Calculated properties

Compound & Space group & System & Theory & Remark & κL reduction at 300 K [%] & Additional thermal resistivity at 300 K [m K/kW] \\
\hline
4H-SiC & - & Sr incorporated on the Si sublattice (SrSi), 4H, Si(k) site, q = -2, defect concentration 1×10²⁰ cm⁻³, free-carrier scattering neglected, directionally averaged & r²SCAN + T-matrix and Boltzmann transport & this method missed its lab check on dopants that give free carriers; the defect's scattering is probably a little low; may not be converged in the phonon mesh & 67 & 4.7 \\
cubic diamond (C) & - & Ba on a lattice site (BaC), defect conc. 1E20/cm³, charge 0 & HSE06 (partly with r²SCAN force constants) + T-matrix and Boltzmann transport & the same calculation in r2SCAN missed its lab check; from a small supercell, whose images affect the defect strongly & 85 & 2.1 \\
ZnInGaO4 & No. 160 & Ca incorporated on the Ga sublattice (CaGa), ordered cell, q = -1, no phonon-electron scattering, n_def = 1e20 cm⁻³, isotropic average & PBEsol (partly with r²SCAN force constants) + T-matrix and Boltzmann transport & the same calculation in r2SCAN missed its lab check on dopants that give free carriers; the defect's scattering is probably a little low; the real, disordered material conducts heat much less well; probably a little high, from the phonon mesh & 10 & 4.9 \\